| Formula | System | Theory | Remark | Mean adsorption energy per O atom (O taken from gaseous H2O minus H2, negative if exothermic) [eV] |
|---|---|---|---|---|
| layer of atomic O on the Al-terminated Al3Ti(110) surface | O coverage of 10.0 atoms/nm² | r2SCAN+rVV10 on rescaled rev-vdW-DF2 geometries | the same calculation in rev-vdW-DF2 missed its lab check on pure metals; the layer reconstructs the surface, and other reconstructions may be lower; metastable, as a structure with one of the layer's atoms under the surface lies lower | -1.96 |
| layer of atomic O on the Al/Ni-terminated NiAl(110) surface | O coverage of 10.0 atoms/nm² | BEEF-vdW on rescaled rev-vdW-DF2 geometries | the same calculation in rev-vdW-DF2 missed its lab check on pure metals | -1.00 |
| layer of atomic O on the Al/Sc-terminated Al3Sc(111) surface | O coverage of 10.3 atoms/nm² | r2SCAN+rVV10 on rescaled rev-vdW-DF2 geometries | the same calculation in rev-vdW-DF2 missed its lab check on pure metals; the layer reconstructs the surface, and other reconstructions may be lower | -2.42 |
| layer of atomic O on the Al/Rh-terminated RhAl(110) surface | O coverage of 5.3 atoms/nm² | r2SCAN+rVV10 on rescaled rev-vdW-DF2 geometries | the same calculation in rev-vdW-DF2 missed its lab check on pure metals | -0.81 |
| layer of atomic O on the Ni-terminated δ-Ni2Si(100) surface | axes b < a < c, 9.6 O atoms/nm² | BEEF-vdW on rescaled rev-vdW-DF2 geometries | the same calculation in rev-vdW-DF2 missed its lab check on pure metals; the clean slab may be magnetic; metastable, as a structure with another adatom moved lies lower | 0.20 |
| layer of atomic O on the stepped Ir(211) surface | O coverage of 9.6 atoms/nm² | BEEF-vdW on rescaled rev-vdW-DF2 geometries | the same calculation in rev-vdW-DF2 missed its lab check on pure metals | 0.80 |
| layer of atomic O on the Al-terminated γ-TiAl(110) surface | indices of the four-atom cell, 4.4 O atoms/nm² | RPBE on rescaled rev-vdW-DF2 geometries | the same calculation in rev-vdW-DF2 missed its lab check on pure metals | -1.45 |
| layer of atomic O on the Ni/Si-terminated NiSi(111) surface | axes b < a < c, 10.4 O atoms/nm² | r2SCAN+rVV10 on rescaled rev-vdW-DF2 geometries | the same calculation in rev-vdW-DF2 missed its lab check on pure metals; the layer reconstructs the surface, and other reconstructions may be lower | -1.37 |